Simulation summary

Calculations on rhombohedral Al4C3 with PBE yield a hole mass (harmonic mean over directions) of 0.720 m_e.
Calculations on HfZrSn2S8 (space group Pm) with r²SCAN+D3(BJ) yield a hole mass (harmonic mean over directions) of 0.619 m_e.
With GLLB-SC, we obtain for β-SiC (+2% uniaxial strain along [110]) a hole mass (harmonic mean over directions) of 0.473 m_e. As measured, unstrained SiC (3C, F-43m) has a hole mass of 0.45 m_e.
Calculations on Zn2HfSnO6 (zinc hafnium tin oxide) (space group R3) with r2SCAN (remark: doubtful) yield a hole mass (harmonic mean over directions) of 3.572 m_e.
Calculations on calcite CaCO3 (space group R-3c) (+1.5% shear strain between [1-100] and [0001]) with LAK (remark: doubtful) yield a hole mass (harmonic mean over directions) of 2.667 m_e.
With PBEsol+D3, we obtain for S (space group P3221) (+0.75% biaxial strain in the (0001) plane) a hole mass (harmonic mean over directions) of 1.427 m_e, an energy relative to the unstrained cell of 0.294 meV/atom and a mean in-plane stress, positive in tension of 0.272 GPa.
With r2SCAN, we obtain for SnC (tin carbide) (space group P63mc) a hole mass (harmonic mean over directions) of 0.221 m_e.
Calculations on MgCdHgSe3 (magnesium cadmium mercury selenide) (space group P3m1) (-0.8% biaxial strain in the (11-20) plane) with PBEsol (remark: doubtful: the gap is so narrow that the bands may be inverted) yield a hole mass (harmonic mean over directions) of 0.094 m_e.
Calculations on Zn4SSe2Te (space group Pm) with PBEsol yield a hole mass (harmonic mean over directions) of 0.266 m_e, a shear modulus (Hill average) of 27.81 GPa and a Young's modulus (Hill average) of 72.72 GPa.
Calculations on Pb3Zr2HfO9 (space group Pm) with PBEsol yield a hole mass (harmonic mean over directions) of 0.566 m_e.
Calculations on CuBiO2 (copper bismuth oxide) (space group P3m1) (at 4 GPa) with PBE+D3 (remark: doubtful) yield a hole mass (harmonic mean over directions) of 1.649 m_e.
Calculations on LuNbO4 (lutetium niobium oxide) (space group P-4m2) with LDA yield a hole mass (harmonic mean over directions) of 1.480 m_e.
Calculations on CsRbHfI6 (space group F-43m) with PBE (remark: doubtful) yield a hole mass (harmonic mean over directions) of 1.003 m_e.
With PBEsol, we obtain for MgCdW2O8 (space group P2) (+1.2% uniaxial strain along [001]) (remark: doubtful) a hole mass (harmonic mean over directions) of 1.654 m_e.
With PBE, we obtain for AgLa3SiS7 (space group P63) (-1.5% biaxial strain in the (0001) plane) (remark: doubtful) a hole mass (harmonic mean over directions) of 1.111 m_e.
With r²SCAN+rVV10, we obtain for In2O2ClBr (space group Pmm2) (remark: doubtful) a hole mass (harmonic mean over directions) of 0.943 m_e.